First-principles data

r2SCAN, from the optical spectrum run on Ta2Zn3Ga14Ge (R-3m) finished: ħω_p (Drude) = 5.47 eV
r2SCAN, from the optical spectrum run on Ga2AlO4 (Imma) finished: ħω_p (Drude) = 2.12 eV
r2SCAN, from the optical spectrum run on Mn3Fe2Ge3 (P63/mcm) finished: ħω_p (Drude) = 3.17 eV
r2SCAN+rVV10, from the optical spectrum run on Na3SnBi2 (Imma) finished: ħω_p (Drude) = 2.90 eV
PBEsol, from the optical spectrum run on TiB4 (Immm), wavelength: 350, thickness: 10 finished: ħω_p (Drude) = 4.43 eV
r2SCAN, from the optical spectrum run on NaSr2Ta3O9 (P-3c1) finished: ħω_p (Drude) = 3.94 eV
r2SCAN, from the optical spectrum run on cubic perovskite CaNiH3 finished: ħω_p (Drude) = 5.23 eV
r2SCAN, from the optical spectrum run on Li2MgGa (F-43m) finished: ħω_p (Drude) = 6.42 eV
r2SCAN, from the optical spectrum run on YMg3Si4 (Amm2) finished: ħω_p (Drude) = 4.08 eV
r2SCAN+rVV10, from the optical spectrum run on La3MgO (Pm-3m) finished: ħω_p (Drude) = 4.47 eV
r2SCAN, from the optical spectrum run on Ca2Sc4SiSe5 (P2/m) finished: ħω_p (Drude) = 2.91 eV
PBEsol, from the optical spectrum run on Sc17Ti18N36 (I-4m2), wavelength: 633, thickness: 10 finished: ħω_p (Drude) = 3.68 eV
r2SCAN, from the optical spectrum run on Cu3Zn2S5 (R3m) finished: ħω_p (Drude) = 3.36 eV
r2SCAN, from the optical spectrum run on Sr2VMoO6 (Fm-3m) finished: ħω_p (Drude) = 2.15 eV
r2SCAN, from the optical spectrum run on Li2BaNd2Sc2Te6 (R-3m) finished: ħω_p (Drude) = 2.26 eV
r2SCAN, from the optical spectrum run on Li2PtIn (P4/nmm) finished: ħω_p (Drude) = 5.66 eV